Relaxed structures from a DFT study of the gas-phase ligand exchange W(CH3)Cl4 + Al(CH3)3 → W(CH3)2Cl3 + Al(CH3)2Cl

They can include metastable forms and fragments. Learned potentials proposed many of the starting structures.

A free molecule (2 C, 3 Cl, 6 H and 1 W atoms, doublet), relaxed in ωB97X-D3(BJ):
12
pbc="F F F"
W -0.685 0.205 0.072
C -0.149 -1.388 -1.185
H -0.58 -2.341 -0.852
H 0.952 -1.457 -1.09
H -0.386 -1.18 -2.238
C 0.856 1.177 1.112
H 1.777 0.644 0.804
H 0.749 1.069 2.2
H 0.957 2.23 0.816
Cl -2.807 0.84 0.293
Cl -0.092 1.551 -1.696
Cl -0.593 -1.349 1.765

The products' complex (1 Al, 4 C, 4 Cl, 12 H and 1 W atoms, doublet), relaxed in ωB97X-D3(BJ):
22
pbc="F F F"
W -0.36 -1.828 0.839
C -2.08 -0.68 1.266
H -2.909 -1.212 0.772
H -2.173 -0.812 2.359
H -2.115 0.382 1.012
Cl -0.797 -0.666 -1.374
Cl 0.631 0.39 1.559
Cl -1.401 -3.684 0.072
Cl 0.219 -2.734 2.829
Al 0.227 1.213 -0.545
C 1.539 -1.882 -0.085
H 1.455 -2.787 -0.713
H 1.905 -1.046 -0.685
H 2.241 -2.085 0.74
C -1.098 2.63 -0.415
H -0.673 3.501 0.113
H -2.027 2.353 0.106
H -1.381 2.974 -1.426
C 1.935 1.447 -1.46
H 2.798 1.217 -0.814
H 2.017 0.814 -2.36
H 2.047 2.495 -1.79

An intermediate (1 Al, 4 C, 4 Cl, 12 H and 1 W atoms, doublet), relaxed in ωB97X-D3(BJ):
22
pbc="F F F"
W -0.077 -1.876 0.855
C -1.616 -1.813 2.292
H -1.576 -2.9 2.518
H -1.388 -1.248 3.204
H -2.611 -1.561 1.907
Cl -1.686 -2.066 -0.791
Cl -0.937 0.673 1.119
Cl 0.664 -3.976 0.622
Cl 1.434 -1.328 2.508
Al 0.096 1.434 -0.648
C 1.126 -0.735 -0.518
H 1.786 0.031 -0.076
H 1.82 -1.518 -0.872
H 0.632 -0.422 -1.464
C 1.547 2.653 -0.24
H 1.169 3.688 -0.163
H 2.315 2.654 -1.033
H 2.044 2.415 0.714
C -1.01 1.459 -2.239
H -0.409 1.524 -3.162
H -1.655 0.569 -2.309
H -1.67 2.344 -2.223

An intermediate (1 Al, 4 C, 4 Cl, 12 H and 1 W atoms, doublet), relaxed in ωB97X-D3(BJ):
22
pbc="F F F"
W -1.998 0.397 0.333
C -2.218 0.645 2.413
H -3.28 0.967 2.356
H -2.153 -0.275 3.007
H -1.62 1.449 2.858
Cl -3.914 0.917 -0.701
Cl -1.141 2.539 0.214
Cl -2.518 -1.835 0.584
Cl 0.327 -0.243 1.552
Al 1.517 -0.329 -0.277
C 2.456 1.32 -0.668
H 3.372 1.384 -0.054
H 2.773 1.379 -1.723
H 1.844 2.207 -0.441
C 2.098 -2.12 -0.743
H 1.373 -2.89 -0.435
H 3.056 -2.354 -0.247
H 2.267 -2.226 -1.829
C -0.669 -0.171 -1.264
H -1.361 -0.115 -2.123
H 0.109 0.57 -1.547
H -0.321 -1.218 -1.267
